Simulation summary

Within HSE06, ScMo<sub>2</sub>Si<sub>2</sub> (scandium molybdenum silicide) (#127) is found to have a density of states within about 0.2 eV of the Fermi level of 0.525 states/eV per atom.

Within HLE17, CaAs2 (Cmcm) (remark: doubtful) is found to have a density of states within about 0.2 eV of the Fermi level of 0.186 states/eV per atom.

TiMo2Si6 (C222) was studied in PBEsol, where its density of states within about 0.2 eV of the Fermi level equals 0.388 states/eV per atom.

MoPt2-type VPt<sub>2</sub> was studied in SG4, where its density of states within about 0.2 eV of the Fermi level equals 0.681 states/eV per atom and its mean Fermi velocity equals 4.662 10⁵ m/s.

Within PBEsol, Si<sub>4</sub>GeSn<sub>3</sub> (#25) is found to have a density of states within about 0.2 eV of the Fermi level of 0.048 states/eV per atom, a shear modulus (Hill average) of 38.36 GPa, a Young's modulus (Hill average) of 96.15 GPa, a Poisson's ratio (Hill average) of 0.253, a Vickers hardness (empirical estimate) of 5.792 GPa and a longitudinal speed of sound in a polycrystal of 5.109 km/s.

the Sc-Hf-Cu compound Sc<sub>2</sub>HfCu (#123) (uniaxial strain ε = -1% along [001]) was studied in PBEsol, where its density of states within about 0.2 eV of the Fermi level equals 1.037 states/eV per atom, its mean Fermi velocity equals 2.764 10⁵ m/s, its energy relative to the unstrained cell equals 0.639 meV/atom and its uniaxial stress, positive in tension equals -0.746 GPa.

W4NiGaC2 (P-6m2) was studied in r2SCAN (remark: doubtful: the average over energy may be far from the value at the Fermi level itself, and can even change the other way), where its density of states within about 0.2 eV of the Fermi level equals 0.636 states/eV per atom.

the Ru-Rh-Pt-Al compound RuRhPtAl<sub>3</sub> (#38) ((001) in-plane biaxial strain of +1.5%) was studied in HSE12, where its density of states within about 0.2 eV of the Fermi level equals 0.144 states/eV per atom, its energy relative to the unstrained cell equals 7.500 meV/atom and its mean in-plane stress, positive in tension equals 5.821 GPa.

Within HSE06, the Pd-In-Ag-Cu compound PdInAgCu (#99) (cell parameters taken from PdAuAgCu) is found to have a density of states within about 0.2 eV of the Fermi level of 0.283 states/eV per atom.

Ti<sub>4</sub>ZrN<sub>4</sub> (titanium zirconium nitride) (#87) (-4.5% (001) biaxial strain, out-of-plane dimension fixed) was studied in HSE06, where its density of states within about 0.2 eV of the Fermi level equals 0.375 states/eV per atom, its energy relative to the unstrained cell equals 96.07 meV/atom and its mean in-plane stress, positive in tension equals -35.36 GPa.

Cu<sub>2</sub>GaAlO<sub>2</sub>Se<sub>2</sub> (#5) was studied in PBEsol, where its density of states within about 0.2 eV of the Fermi level equals 0.062 states/eV per atom.

hafnium disilicide (#180) (cell parameters taken from VSi<sub>2</sub>) was studied in AM05, where its density of states within about 0.2 eV of the Fermi level equals 0.342 states/eV per atom.

Within HSEsol, Cu2Sb (Fm-3m) is found to have a density of states within about 0.2 eV of the Fermi level of 0.295 states/eV per atom and a mean Fermi velocity of 11.53 10⁵ m/s.

Within WC, IrRh4Al5 (P4/m) is found to have a density of states within about 0.2 eV of the Fermi level of 0.294 states/eV per atom.

Within HSE06, Ge<sub>8</sub>SiC (#44) ((001) in-plane biaxial strain of -2.4%) is found to have a density of states within about 0.2 eV of the Fermi level of 0.014 states/eV per atom, an energy relative to the unstrained cell of 12.81 meV/atom and a mean in-plane stress, positive in tension of -4.383 GPa.

Experiment gives unstrained Sr2MnO4 (K2NiF4 type, I4/mmm) an ordered moment of 2.42 μB (for Mn, along c, neutron diffraction). Sr2MnO4 (I4/mmm) (+1.2% biaxial strain in the (100) plane) was studied in PBEsol (remark: not the ground state), where its density of states within about 0.2 eV of the Fermi level equals 0.177 states/eV per atom, its spin polarisation near the Fermi level equals 99.91 %, its largest spin moment on one atom equals 2.434 μB, its energy relative to the unstrained cell equals 3.110 meV/atom and its mean in-plane stress, positive in tension equals 3.227 GPa.

Ti<sub>6</sub>N (titanium nitride) (#65) was studied in revTPSS, where its density of states within about 0.2 eV of the Fermi level equals 0.735 states/eV per atom.

Within rMS-RPBEl, Ga<sub>2</sub>Al<sub>2</sub>N<sub>3</sub>P (#156) is found to have a density of states within about 0.2 eV of the Fermi level of 0.045 states/eV per atom.

the Zr-Zn-Sn compound ZrZnSn<sub>2</sub> (#123) was studied in optB88-vdW, where its density of states within about 0.2 eV of the Fermi level equals 0.575 states/eV per atom and its mean Fermi velocity equals 6.494 10⁵ m/s.

molybdenum mononitride (#194) was studied in r2SCAN, where its density of states within about 0.2 eV of the Fermi level equals 0.355 states/eV per atom.

TiNiPd2 (P4/mmm) (at 9 GPa) was studied in LDA, where its density of states within about 0.2 eV of the Fermi level equals 0.436 states/eV per atom and its mean Fermi velocity equals 2.303 10⁵ m/s.

Ba<sub>3</sub>Cu<sub>2</sub>O<sub>5</sub> (barium copper oxide) (#71) was studied in r²SCAN+rVV10, where its density of states within about 0.2 eV of the Fermi level equals 0.205 states/eV per atom.

Within HSE06, TmBi<sub>2</sub>O<sub>4</sub>Br (#123) ((001) in-plane biaxial strain of -0.75%) is found to have a density of states within about 0.2 eV of the Fermi level of 0.371 states/eV per atom, a spin polarisation near the Fermi level of -100 % and a largest spin moment on one atom of 1.945 μB.

Within optB86b-vdW, the Ti-Ga-Sn compound Ti<sub>4</sub>GaSn (#187) ((11-20) in-plane biaxial strain of -4.5%) is found to have a density of states within about 0.2 eV of the Fermi level of 0.919 states/eV per atom, an energy relative to the unstrained cell of 57.16 meV/atom and a mean in-plane stress, positive in tension of -13.50 GPa.